When niobium molybdenum manganese phosphide (NbMoMn3P5) (Pnnm) is calculated with r²SCAN+rVV10, the density is 5.82 g/cm³, the energy above competing phases is 12 meV/atom, the cohesive energy is 4.80 eV/atom and the states at Fermi level is 0.38 per eV per atom.
We ran DFT (r2SCAN) on BaV3Au intermetallic (C2/m) and found that its density is 7.41 g/cm³, its energy above competing phases is 86 meV/atom, its cohesive energy is 4.12 eV/atom and its states at Fermi level is 0.90 per eV per atom.
When lutetium molybdenum oxide (LuMoO3) (Pnma) is calculated with DFT (r2SCAN), the density is 8.98 g/cm³, the energy above competing phases is 137 meV/atom and the cohesive energy is 6.46 eV/atom.
When Sc6Ge (Amm2) is calculated with DFT (r2SCAN), the density is 3.45 g/cm³, the energy above competing phases is 238 meV/atom, the cohesive energy is 4.12 eV/atom and the states at Fermi level is 1.17 per eV per atom.
When K2O7Se2 (P1) is calculated with DFT (r2SCAN), the density is 3.05 g/cm³ and the cohesive energy is 3.61 eV/atom.
When Bi2MnSnS6 (P-1) is calculated with r²SCAN+rVV10, the density is 5.82 g/cm³, the energy above competing phases is 36 meV/atom and the cohesive energy is 3.62 eV/atom.
We ran r²SCAN+rVV10 on AuSbTe3 (P2_1/m) and found that its density is 8.36 g/cm³, its energy above competing phases is 56 meV/atom, its cohesive energy is 2.87 eV/atom and its states at Fermi level is 0.55 per eV per atom.
When Cs2FFeI5Sr (Cm) is calculated with r²SCAN+U, the density is 4.45 g/cm³ and the energy above competing phases is 104 meV/atom.
When NiPd6In intermetallic (Fm-3m) is calculated with DFT (r2SCAN), the density is 11.22 g/cm³.
We ran DFT (r2SCAN) on copper ruthenium tungsten oxide (Cu2RuWO6) (P-1) and found that its density is 7.40 g/cm³, its energy above competing phases is 58 meV/atom, its cohesive energy is 5.29 eV/atom and its states at Fermi level is 0.16 per eV per atom.
We ran r²SCAN+U on Cr(OH)Cl2 (Fddd) and found that its density is 2.67 g/cm³ and its energy above competing phases is 33 meV/atom.
We ran r²SCAN+U+rVV10 on iron molybdenum chloride (FeMoCl6) (P-62m) and found that its density is 3.05 g/cm³ and its energy above competing phases is 52 meV/atom.
We ran DFT (r2SCAN) on manganese gallium boride (Mn22GaB6) (F-43m) and found that its density is 6.86 g/cm³, its energy above competing phases is 72 meV/atom, its cohesive energy is 3.97 eV/atom and its states at Fermi level is 0.51 per eV per atom.
When B6Co2F3NO12 (P1) is calculated with r²SCAN+U+rVV10, the density is 3.12 g/cm³ and the energy above competing phases is 39 meV/atom.
We ran r²SCAN+rVV10 on neodymium palladium hydride (NdPd3H4) (P4mm) and found that its density is 8.61 g/cm³, its energy above competing phases is 114 meV/atom and its states at Fermi level is 0.20 per eV per atom.
We ran r²SCAN+rVV10 on copper gallium phosphide (Cu3Ga2P4) (P-42m) and found that its density is 4.87 g/cm³, its energy above competing phases is 196 meV/atom, its cohesive energy is 3.73 eV/atom and its states at Fermi level is 0.34 per eV per atom.